{"formula": "*CH₃C(C)C(CH₃)CO → *CH₂C(C)C(CH₃)CO + *H over Ru(101̄5)", "xc": "harmonic transition-state theory on RPBE//rev-vdW-DF2", "log10 of the forward rate constant in s⁻¹ (200 °C)": 11.1, "log10 of the forward rate constant in s⁻¹ (300 °C)": 11.3, "log10 of the forward rate constant in s⁻¹ (400 °C)": 11.5, "log10 of the backward rate constant in s⁻¹ (300 °C, per site at unit coverages)": 7.0}
{"formula": "a free-standing (100) film of 6 cation layers cut from antipolar orthorhombic (Pbca) Hf0.5Zr0.5O2", "case": "indexed on a 10.0 × 5.2 × 5.1 Å cell, Hf and Zr in alternate planes, at -3% biaxial strain, bare", "xc": "r²SCAN+rVV10", "remark": "not checked against measurements; it may have no barrier to the lower form; only metastable", "surface stress along the cell's 4.91 Å edge (positive if tensile) [N/m]": 4.15, "surface stress perpendicular to the cell's 4.91 Å edge (positive if tensile) [N/m]": 6.60, "magnitude of the shear surface stress along the cell's 4.91 Å edge [N/m]": 0.59}